Calculated properties

- Sr5O2(AsO3)(AsO4) (No. 1), ion: Mn2+: r2SCAN+U, scaled to measurement energy of Mn²⁺'s emission from r2SCAN+U 1.96 eV
- PrRuGe2 (Cmcm), (131) surface: r2SCAN work function 4.05 eV
- Li2HgCl4 (No. 65): DD-r2SCANH with spin-orbit coupling calculated band gap 4.98 eV
- Ca7Cu16NiO32 (No. 3): r2SCAN+U shear modulus 59 GPa, Young's modulus 154 GPa
- Sc5Ru3 (P63/mcm), (0001) surface: r2SCAN (remark: on (0001), C next to Ru and Sc, H to Ru) barrier to splitting gaseous CH4 in r2SCAN 0.28 eV, barrier to splitting adsorbed CH4 in r2SCAN 0.52 eV, transition-state energy for splitting CH4 in r2SCAN 0.28 eV
- Ba2Bi12Te21 (R-3): r2SCAN+rVV10 calculated band gap 0.00 eV
- CdO (No. 225), (100) slab: r2SCAN ionization potential 4.98 eV
- Li2ZnSe2 (No. 115): the study of doping limits (r2SCAN+rVV10, against HSE06's band edges) p-type doping limit above the valence-band top 0.59 eV, n-type doping limit below the conduction-band bottom 0.95 eV, lower doping limit 0.59 eV
- Zr3Mo2Ga3B (No. 193), (21-30) slab: PBEsol work function 4.41 eV
- RhBe (No. 221): r2SCAN bulk modulus 226 GPa
- TlLu7Ge4O20 (No. 1): r2SCAN bulk modulus 139 GPa
- Cs2C13As3 (No. 147): r2SCAN+rVV10 volume 22.0 Å³ per atom